Simulation summary

aqueous wet-etch step in which two HF together break the Si-O bond of the SiO2 model Si(OSiH3)3-OSiH3, explicit solvation by 3 extra waters, 1 molar etchant in preassociated form, associative channel by PBE0-D3(BJ)/SMD//B3LYP-D4 (remark: this method missed its lab check) => Gibbs energy of the reactant complex relative to the separated reactants (25 °C) 33.5 kJ/mol, Gibbs energy of the first transition state relative to the separated reactants (Si-F forms and H transfer, 25 °C) 75.5 kJ/mol, Gibbs energy of the first intermediate relative to the separated reactants (adduct, 25 °C) 67.2 kJ/mol, Gibbs energy of the second intermediate relative to the separated reactants (adduct, 25 °C) 60.5 kJ/mol, Gibbs energy of the third intermediate relative to the separated reactants (adduct, 25 °C) 62.2 kJ/mol, Gibbs energy of the third transition state relative to the separated reactants (Si-O breaks, 25 °C) 64.2 kJ/mol
aqueous cleavage of the Si-O bond of Si(OSi(OH)3)F2-OSi(OH)3 (a cluster model of SiO2) by HF2⁻, with 3 extra explicit water molecules and 1 M etchant, via an associative route by PBE0-D3(BJ)/SMD//B3LYP-D4 (remark: this method missed its lab check; in ωB97M-V/SMD it lies below a neighboring minimum, so is no barrier from that side) => Gibbs energy of the third transition state relative to the separated reactants (H transfer, 25 °C) 1.0 kJ/mol
a single F adatom on Re(0001) by transition-state theory on RPBE with r2SCAN+rVV10's prefactor (remark: the same calculation in r2SCAN+rVV10 missed its lab check on barriers) => rate per path of hopping in the easiest direction (25 °C) 3.8e+10 s⁻¹, rate per path of hopping in the easiest direction (100 °C) 1.2e+11 s⁻¹, rate per path of hopping in the easiest direction (250 °C) 4.3e+11 s⁻¹
F diffusion along the Σ9 (114)[1-10] symmetric tilt grain boundary in fcc Ir by GGA-PBEsol (remark: the same calculation in r2SCAN missed its lab check) => energy of the substitutional F above the most stable state of F there 0.00 eV, energy of the pair of substitutional F and a vacancy on Ir sites above the most stable state of F there 0.75 eV, energy of the interstitial F above the most stable state of F there 0.57 eV
cubic diamond (carbon), (B_{C} + Al_{C}) complex, charge +1, spin 1/2, about Cs symmetry, nucleus: Al with 3 C at 1.80 to 1.84 Å and 1 B at 1.92 Å, part of the defect, 1.84 Å from the atom with the most spin by DD-PBE0 on HSE06 geometries (remark: probably depends on the cell's size; the sign means little, as η is near 1) => quadrupole coupling eQVzz/h of ²⁷Al 24.1 MHz
clean β-Ga2O3(010) surface, W atom (in F5W; bonded to 5 F, and to 2 O of the surface) of reacted WF6 (split into F5W (on Ga and O) and F (on Ga)), adsorption density 0.73 nm⁻² by r2SCAN on r2SCAN+rVV10 geometries (remark: the surface is metastable, as it has a lower form; other products may be lower) => Bader charge of W (ground state) 3.26 e
O vacancy in the vicinity of the a-SiO2/a-Al2O3 interface, 1.2 Å into the amorphous Al2O3 from interface 2, total charge 0, reaction: the O vacancy + H2 → 2 H on its cations by r²SCAN (remark: one path at one site in one model; the H2 is bound to the site; only H's modes are counted; not checked against measurements) => zero-point correction to the forward barrier (with hydrogen) -0.046 eV, zero-point correction to the forward barrier (with deuterium) -0.032 eV, zero-point correction to the reverse barrier (with hydrogen) -0.090 eV, zero-point correction to the reverse barrier (with deuterium) -0.063 eV, zero-point correction to the reaction energy (with hydrogen) 0.044 eV, zero-point correction to the reaction energy (with deuterium) 0.031 eV
HZO (space group Pc), (Ti_{Hf} + Sc_{Hf}) complex, polar orthorhombic phase, Hf and Zr in alternate (001) planes, charge 0, spin 1/2, about C1 symmetry, nucleus: Zr with 7 O at 2.02 to 2.29 Å, 2.28 Å from the atom with the most spin by DD-PBE0 on HSE06 geometries (remark: hardly checked against measurements for such a metal; a lower, rearranged state exists; the isotropic part is numerically unsure by about 3 MHz; the isotropic part lacks core polarization) => isotropic ⁹¹Zr hyperfine coupling a 7.07 MHz
bare (111)-oriented Rh, band of the antisymmetric C-H stretch of CH3 bonded to three Rh (2 modes per cell) at the reacting site after the step InMe3 → InMe2* + Me*, 1.0 nm² supercell by r2SCAN+rVV10 (remark: such values missed their lab check in r2SCAN+rVV10; the product may have lower forms) => harmonic wavenumber (intensity-weighted mean) 2827 cm-1, anharmonic wavenumber (Morse estimate) 2679 cm-1, harmonic wavenumber with D in place of H 2087 cm-1
bare θ-TaN(0001), ending in Ta, surface Ta atom (bonded to 3 N, and to Cl and Mo of the adsorbate; 0.1 Å above the adsorbate-free surface's top heavy atom) beside reacted MoCl5 (split into Cl2Mo (on Ta) and 3 × Cl (on Ta)), adsorption density 1.12 nm⁻² by RPBE ΔSCF on r2SCAN+rVV10 geometries (remark: its lab check passed, but had no case like this; the surface is metastable, as it has a lower form; other products may be lower) => core-level Ta 4f7/2 binding-energy shift (relative to the substrate's own line) -0.55 eV
aqueous cleavage of the Si-Si bond of Si(OH)3-SiH2CH3 (a cluster model of carbon-doped silicon) by F⁻, explicit solvation by 3 further H2O, 1 mol dm⁻³ etchant, associative mechanism as an alternative to the lowest route found by PBE0-D3(BJ)/SMD//B3LYP-D4 (remark: this method missed its lab check) => Gibbs energy barrier at 25 °C (largest rise from the reactants or any minimum reached first) 80.5 kJ/mol
bare (111)-oriented Al, band of the antisymmetric C-H stretch of CH3 bonded to N (the higher in wavenumber of 2 such; 10 modes per cell) at the reacting site after the step Hf(NMe2)4 → Hf(NMe2)3* + NMe2*, 1.1 nm² supercell by r2SCAN+rVV10 (remark: not checked against measurements; the product may have lower forms) => infrared intensity (per cell, field normal to the surface) 46 km/mol
bare Ag(111), ordered monolayer of the sulfonic acid C8H18O3S (R-SO3H → RSO3* + ½ H2, R = octyl), 4.63 molecules per nm², 1 per cell by r2SCAN+rVV10 on rev-vdW-DF2 geometries (remark: not checked against measurements) => reaction energy per molecule (from the uncoated surface and the gas, negative if favourable) -1.74 eV, work function of the uncoated surface 4.53 eV
unsaturated Ga bond with As_2O back-bonds near the interface of Al2O3 on cation-terminated In0.5Ga0.5As(001), 0.5 Å into the In0.5Ga0.5As from interface 1, the upper cation-terminated (001) face of In0.5Ga0.5As against Al2O3, total charge 0, reaction: Ga-H + HF → Ga-F + H2 by RPBE + transition-state theory with a kT/h prefactor (remark: one path at one site in one model; not checked against measurements) => log10 of the zero-point-corrected forward rate per second (at 125 °C) 7.7, log10 of the zero-point-corrected forward rate per second (at 400 °C) 10.0, log10 of the zero-point-corrected reverse rate per second (at 125 °C) -0.3, log10 of the zero-point-corrected reverse rate per second (at 400 °C) 5.3
cleavage of the Si–C bond in Si(OH)3-CH2Si(OH)3 (model cluster for SiC or SiCO) by aqueous F⁻, with 3 extra explicit water molecules and 1 M etchant, via an associative route by ωB97M-V/SMD//B3LYP-D4 (remark: this method missed its lab check) => Gibbs energy of the reactant complex relative to the separated reactants (25 °C) 10.8 kJ/mol, Gibbs energy of the first transition state relative to the separated reactants (Si-F forms, 25 °C) 37.0 kJ/mol, Gibbs energy of the intermediate relative to the separated reactants (adduct, 25 °C) 35.6 kJ/mol, Gibbs energy of the second transition state relative to the separated reactants (Si-C breaks and H transfer, 25 °C) 125.1 kJ/mol, Gibbs energy of the product complex relative to the separated reactants (25 °C) -64.4 kJ/mol
extra O atom at an interstitial site near the amorphous HfO2/amorphous In2O3 interface, 1.1 Å into the amorphous In2O3 from interface 2, bonded to 2 In + 1 O at charge +2, bonded to 1 Hf + 3 In at charge -2 by HSE06 (remark: one site in one model; the glass itself may hold the carrier; includes a wider rearrangement of the stack; the defect moves or rebonds away from this site; not converged with the cell's size; this method missed its lab check) => transition level above valence band of amorphous In2O3 (0/-2) 1.88 eV, transition level below conduction band of amorphous In2O3 (0/-2) 0.15 eV, transition level above valence band of amorphous HfO2 (0/-2) 1.90 eV, transition level below conduction band of amorphous HfO2 (0/-2) 3.65 eV